crystal & symmetry & functional & result \\
\hline
C5H3AgN6 & P21/c & r²SCAN+rVV10 & 1s-projected electron count per H site in the occupied bands 0.6; occupied H 1s band center relative to the valence band maximum -6.92 eV \\
Cl8Fe7O18Sb10 & No. 2 & r²SCAN+U+rVV10 & 3d-projected electron count per Fe site in the occupied bands 6.2; occupied Fe 3d band center relative to the valence band maximum -3.42 eV; 5s-projected electron count per Sb site in the occupied bands 1.6; occupied Sb 5s band center relative to the valence band maximum -6.99 eV; 5p-projected electron count per Sb site in the occupied bands 1.5; occupied Sb 5p band center relative to the valence band maximum -4.43 eV \\
Cl4InTl & No. 141 & r²SCAN+rVV10 shifted to the HSE06 gap & energy at which direct absorption first reaches 1 per micrometre 4.56 eV; computed absorption edge offset above Eg 0.05 eV; energy at which direct absorption first reaches 10 per micrometre 4.63 eV; α_direct at λ = 589 nm 0.00 per μm; η_max of an ideal 0.5 μm thick solar cell (direct transitions only) 0.0 % \\
Cs4FeSe4 & No. 137 & hybrid DFT (HSE06) & computed minimum direct band gap 0.55 eV \\